r²SCAN run on BaLaCu2Si2 (P-3m1, #164) finished: DOS(EF) = 0.34 per eV per atom